| Crystal | System | Theory | Remark | Result |
|---|---|---|---|---|
| gaseous Zr(O)H2 | name: dihydridooxozirconium | B2GP-PLYP-D3(BJ)//ωB97X-D3(BJ) | not checked against measurements | vertical IP 10.05 eV; adiabatic IE with rearrangement upon ionization 7.54 eV; vertical EA 1.19 eV; AEA 1.32 eV; vertical detachment energy of the anion 1.36 eV |
| gaseous ZrCl2(NMe2) | name: dichloro(dimethylamido)zirconium | B2GP-PLYP-D3(BJ)//ωB97X-D3(BJ) | not checked against measurements | vertical IP 6.84 eV; adiabatic ionisation potential (AIP) 6.74 eV; vertical EA 0.73 eV; AEA 0.79 eV; vertical detachment energy of the anion 0.83 eV |
| gaseous ZnH(NEt2) | name: (diethylamido)hydridozinc | CCSD(T)//ωB97X-D3(BJ) | not checked against measurements | vertical IP 7.66 eV; adiabatic ionisation potential (AIP) 7.48 eV |
| gaseous MoCl5(NMe3) | name: pentachloro(trimethylamine)molybdenum | r²SCAN-D4//ωB97X-D3(BJ) | not checked against measurements | vertical IP 8.17 eV; adiabatic ionization potential (cation consists of loosely bound fragments) 7.95 eV; vertical EA 3.21 eV; AEA 3.62 eV; vertical detachment energy of the anion 3.66 eV |
| gaseous Si(SiH3)F2 | name: difluoro(silyl)silicon | ωB97M-V//ωB97X-D3(BJ) | not checked against measurements | vertical IP 8.37 eV; vertical EA 1.34 eV; AEA 2.05 eV; vertical detachment energy of the anion 2.51 eV |
| gaseous Ir(C2H4)2 | name: bis(ethylene)iridium | ωB97M-V//ωB97X-D3(BJ) | not checked against measurements | vertical IP 7.42 eV; AEA 0.68 eV; vertical detachment energy of the anion 1.17 eV |
| gaseous ZrI3 | name: zirconium triiodide | PBE0-D3(BJ)//ωB97X-D3(BJ) | - | vertical IP 7.46 eV |
| gaseous LaMe2(OH) | name: hydroxodimethyllanthanum | CCSD(T)//ωB97X-D3(BJ) | not checked against measurements | vertical IP 8.05 eV; adiabatic ionisation potential (AIP) 7.13 eV; vertical EA 0.59 eV; AEA 0.66 eV; vertical detachment energy of the anion 0.71 eV |
| gaseous SnCl2(OH2) | name: aquadichlorotin | B2GP-PLYP-D3(BJ)//ωB97X-D3(BJ) | not checked against measurements | vertical IP 9.77 eV; adiabatic ionisation potential (AIP) 9.16 eV; vertical EA 0.25 eV; adiabatic electron affinity (anion is a weakly bound complex of fragments) 1.38 eV; vertical detachment energy of the anion (weakly bound fragments) 2.08 eV |
| gaseous Pd(allyl)(OH) | name: (allyl)(hydroxo)palladium | r²SCAN-D4//ωB97X-D3(BJ) | not checked against measurements | vertical IP 8.30 eV; adiabatic ionisation potential (AIP) 8.13 eV; vertical EA 0.43 eV; AEA 0.90 eV; vertical detachment energy of the anion 1.19 eV |
| gaseous TiCpBr | name: bromo(cyclopentadienyl)titanium | B2GP-PLYP-D3(BJ)//ωB97X-D3(BJ) | not checked against measurements | vertical IP 6.81 eV; adiabatic ionisation potential (AIP) 6.75 eV; vertical EA 0.52 eV |
| gaseous AlH2(CF3) | name: dihydrido(trifluoromethyl)aluminium | r²SCAN-D4//ωB97X-D3(BJ) | this method's mean absolute error is over its lab check's limit | vertical IP 10.89 eV |